Calculated properties

compound; space group; case; functional; remark; result
Sr2Au3Zn4Sn; P-4m2; neutral Zn vacancy (site 2 of 3), 30-atom cell; DFT-r2SCAN; -; DOS near EF (about ±0.4 eV) 0.398 states/eV per atom
orthorhombic CaCr2B6; Immm, #71; neutral N in an interstitial position (N_{i}), supercell of 27 atoms; r²SCAN+rVV10; -; DOS near EF (about ±0.4 eV) 0.404 states/eV per atom
trigonal Mg3Y3Ir2Al; P31m, #157; Co substituting for Ir (Co_{Ir}), 1 of 6 replaced; HISS; -; DOS near EF (about ±0.4 eV) 0.488 states/eV per atom
tetragonal AgCu2SbSe4; I-42m, #121; -; DFT-r2SCAN; -; DOS near EF (about ±0.4 eV) 0.234 states/eV per atom
monoclinic La3Rh7Au2; C2/m, #12; neutral Rh vacancy defect (Vac_{Rh}) (6-fold site), supercell of 36 atoms; DFT-HSE06; -; DOS near EF (about ±0.4 eV) 0.507 states/eV per atom
PtAu3In2; C2/m; -; r²SCAN+SOC; -; DOS near EF (about ±0.4 eV) 0.315 states/eV per atom
Heusler ScCu2Ga; Fm-3m; Lu substituting for Sc, 1 in 8; HSEsol; -; DOS near EF (about ±0.4 eV) 0.249 states/eV per atom
CaNiCN; P4/nmm; -; DFT (LDA); -; DOS near EF (about ±0.4 eV) 0.306 states/eV per atom
Co2FeAl; Fm-3m; Sb substituting for Fe, 1 in 8; r²SCAN+rVV10; doubtful; "DOS near EF (about ±0.4 eV) 0.306 states/eV per atom; spin polarisation near the Fermi level 24.54 %"
monoclinic TiAu4; C2/m, #12; Sn substituting for Au (Sn_{Au}), 1 of 24 replaced; DFT-r2SCAN; -; DOS near EF (about ±0.4 eV) 0.672 states/eV per atom
tetragonal WPtNi2; I-4m2, #119; neutral W antisite on the Ni site (W_{Ni}) (site 2 of 2), supercell of 36 atoms; DFT-PBEsol; -; DOS near EF (about ±0.4 eV) 0.729 states/eV per atom
tetragonal TaVCrCo; I4/mmm, #139; -; DFT-r2SCAN; doubtful; "DOS near EF (about ±0.4 eV) 0.633 states/eV per atom; spin polarisation near the Fermi level 67.64 %; maximum spin magnetic moment on a single atom 1.386 μ_B; mixing enthalpy with respect to P4/mmm Ta2CrCo and P4/mmm V2CrCo -13.29 meV/atom"